* potassium hexachloroniobate(IV) [P-3m1, no. 164], neutral H interstitial defect, 27 atoms/cell: optB88-vdW electronic DOS in a window of about ±0.4 eV centered on the Fermi energy 0.640 states/eV per atom
* Sn<sub>3</sub>TeSe<sub>8</sub> [R-3m, no. 166]: rVV10 (remark: without LO-TO splitting) top zone-centre optical mode 222 cm^-1
* intermetallic Fe<sub>2</sub>CoPd<sub>3</sub>Ni<sub>2</sub> [R3m, no. 160], Li at the Ni position (next to 3 Fe, 6 Ni and 3 Pd), 25% Li doping: DFT (PBEsol) lattice constant a 2.621 Å, c-axis lattice parameter 50.77 Å, avg. dopant–NN distance (12 neighbors) 2.646 Å, volumetric strain based on volume per atom 1.268 %
* In<sub>2</sub>GaAl<sub>2</sub>As<sub>5</sub> (indium gallium aluminum arsenide) [C2, no. 5], (100)-oriented surface, t<sub>film</sub> = 13.9 Å: DFT (r2SCAN) surface formation energy 1.0 J/m2
* intermetallic Pd<sub>4</sub>MgAl<sub>3</sub> [Im-3m, no. 229]: AM05 calculated band gap 0.0 eV
* ZnSnGe<sub>2</sub>O<sub>7</sub> [C2, no. 5], neutral O vacancy (site 1 of 4), 33 atoms/cell: DD-r2SCANH calculated width of the largest electronic gap close to E<sub>F</sub> 4.669 eV, calculated HOMO-LUMO gap 4.669 eV
* BaCuGe<sub>3</sub> (barium copper germanide) [I4mm, no. 107], (100)-oriented surface, t<sub>film</sub> = 6.8 Å: DFT (r2SCAN) work function 3.7 eV
* SrVZnF6 [P312], (11-20) surface, 10.8 Å film: PBEsol+DMFT largest persistent d-electron local moment in the paramagnet 2.991 μ_B, maximum equal-time d-shell moment 3.019 μ_B
* V<sub>3</sub>CrAl<sub>2</sub>C<sub>2</sub> (vanadium chromium aluminum carbide) [P3m1, no. 156], (11-20)-oriented surface, t<sub>film</sub> = 7.2 Å: DFT (r2SCAN) electronic DOS in a window of about ±0.2 eV centered on the Fermi energy 0.650 states/eV per atom
* Cu<sub>2</sub>C<sub>2</sub>N<sub>2</sub>SeS [Cm, no. 8]: hybrid DFT (HSE06) mixing enthalpy with respect to P63mc CuCNS and P63mc CuCNSe 2.001 meV per atom
* intermetallic Mn<sub>2</sub>Pt<sub>6</sub>Ni [Fmmm, no. 69], (001)-oriented surface, t<sub>film</sub> = 5.8 Å: DFT-LDA (remark: not the ground state) magnetic moment 0.9 μB per atom
* intermetallic Hf<sub>4</sub>Mn [I4/m, no. 87], (110)-oriented surface, t<sub>film</sub> = 10.9 Å: DFT (PBEsol) work function 3.8 eV